DFT results

ordered Hf<sub>0.5</sub>Zr<sub>0.5</sub>O<sub>2</sub> [Pc, no. 7], V<sub>O</sub>-Si<sub>Hf</sub>, polar o-phase, alternating Hf/Zr (001) layers, q = -2, 3-coordinate O site, defect point group C1 | RPBE at r2SCAN's lattice | average distance between the defect Si atom and 2 neighboring O atoms 1.749 angstrom